harmonic transition-state theory on optB88-vdW//rev-vdW-DF2 run on the reaction H2O* + Cl* → HCl* + OH* on Al/Ni-terminated NiAl(110) (remark: the same calculation in rev-vdW-DF2 missed its lab check on barriers) finished: lg(k_rev/s⁻¹) at 300 °C, site-normalised, unit coverages = 11.2
PBEsol on r2SCAN geometries run on ZrN (Fm-3m, #225), cobalt at the nitrogen position, chemical-potential range limited by precipitation of the pure elements or by vacancies forming spontaneously, without other compounds as competing phases (remark: not checked against measurements) finished: dissolution energy of Co from bulk Co (Zr-rich) = 1.87 eV, dissolution energy of Co from bulk Co (N-rich) = 4.84 eV